Within harmonic transition-state theory on r2SCAN+rVV10//rev-vdW-DF2, the reaction Ru(C2H5)Cp(CO)2* → Ru(C2H4)Cp(CO)2* + H* on Ru(10-11) (remark: the same calculation in rev-vdW-DF2 missed its lab check on barriers; the barrier may be far too high, as the path may not begin at the reactant's lowest pose) is found to have a lg(k_fwd/s⁻¹) at 200 °C of 5.7, a lg(k_fwd/s⁻¹) at 300 °C of 7.0 and a lg(k_fwd/s⁻¹) at 400 °C of 7.8. Within r2SCAN+rVV10, a C atom (bonded to 2 H, N and C; one of 4 alike) of intact adsorbed Hf(NEtMe)4 on hydroxylated monoclinic ZrO2(-111), with 4.5 bridging OH per nm² (coverage 0.75 per nm²) (remark: at best metastable, as a reacted form is lower; a bond of the surface opens) is found to have a bond distance R(C–H) of 1.09 angstrom, a bond distance R(C–N) of 1.49 angstrom, a bond length d(C-C) of 1.53 angstrom and a z coordinate relative to the highest non-hydrogen atom of the slab without adsorbate of 2.1 angstrom.